DFT results

Task: estimate the r2SCAN+rVV10 result for Au2Se2BrCl (P1) (remark: doubtful: it includes the strain energy of another functional's geometry).
Answer: energy of mixing ΔE_mix (reference states: AuSeCl and AuSeBr, both in space group P-1) 0.386 meV per atom